With r²SCAN on HSE06 geometries, we obtain for an Al–Ga defect pair (Al_Si–Ga_Si) in c-silicon (charge -1, spin 1/2, about C3v symmetry, nucleus: Ga with 3 Si at 2.37 Å and 1 Al at 2.60 Å, part of the defect and with the most spin) an atomic spin population (Voronoi partitioning) of 0.262 electrons. Calculations on the Si vacancy (V_Si) in zinc blende silicon carbide (3C polytype, charge +1, spin 1/2, about C2v symmetry, nucleus: Si with 4 C at 1.87 to 1.90 Å, 3.72 Å from the atom with the most spin, mean of 2 alike) with PBEsol on HSE06 geometries (remark: a lower, rearranged state exists; the state is in doubt; may be spin-contaminated) yield an atomic spin population (Voronoi partitioning) of -0.002 electrons.